## AuK (Pm3̄m, #221)
r²SCAN results
mass per unit volume: 6.48 g/cm3
cohesive energy (E_coh): 2.44 eV per atom
D(EF): 0.02 per eV per atom

## Nd2AlGe2As4 (C2/m)
r²SCAN results
remark: 4f moments left out
magnetic moment per atom: 0.00 μ_B/atom

## Sr2CoTeO6 (P21/c)
r²SCAN results
bulk modulus B: 141 GPa

## Be₇ZnCd₈O₁₆ (I4̄, #82)
r2SCANh results
magnetic moment per atom: 0.00 μ_B/atom

## wolframite-type MoMgO₄ (P2/c, #13), Ti_Mg center
the study of a defect in HSE06 (with r2SCAN's lattice and size correction) results
HSE06 donor ionization energy: 0.48 eV
deepest defect energy level above the VBM or below the CBM, whichever is closer (DFT-HSE06): 1.13 eV

## CuCeGe₂ (Cmcm, #63), (001) facet
r²SCAN results
electron work function: 3.82 eV

## BaZnGeSe4 (Ama2)
r2SCAN+rVV10 results
mass per unit volume: 4.92 g/cm3
formation energy with respect to competing phases: -3 meV atom⁻¹
cohesive energy (E_coh): 3.80 eV per atom
expt.: density = 4.897 g/cm³ (orthorhombic, from X-ray cell)

## NbO₅As (P4/n, #85)
derived from HSE06, and from the study of self-trapping (r2SCAN, with the carrier's self-interaction removed), with any spin-orbit correction results
calculated bandgap with any SOC correction, minus the depth of the electron polaron level: 4.08 eV

## AlZr₆N (R3̄, #148), (0001) facet, slab: large
RPBE results
RPBE-calculated hydrogen adsorption energy ΔE_H*: -0.983 eV

## NiTeO₄ (P2₁/c, #14)
r2SCAN+U+rVV10 results
elastic shear modulus: 95 GPa
E-modulus: 239 GPa

## spinel Ga₂ZnO₄ (Fd3̄m, #227)
r²SCAN results
self-trapped hole (STH) level above Ev: 0.94 eV
self-trapping energy EST of a hole: 0.20 eV
depth of the small hole polaron state localised on oxygen: 0.94 eV

## Ta₂SrK₂O₇ (I4/mmm, #139)
the study of doping limits (r2SCAN, against HSE06's band edges) results
p-type Fermi-level pinning energy above the valence-band maximum: 1.31 eV

## VNiB (Cmcm)
r²SCAN results
elastic shear modulus: 163 GPa
E-modulus: 405 GPa

## chalcopyrite MgSiSb₂, (103) facet
r2SCAN+rVV10 results
remark: may be polar
E_surf: 0.74 J/m2

## Rh7B3 (P63mc), (10-12) surface
r²SCAN results
E_surf: 2.24 J/m2

## β-ErLiO₂, (101̄) facet
r²SCAN results
E_surf: 0.89 J/m2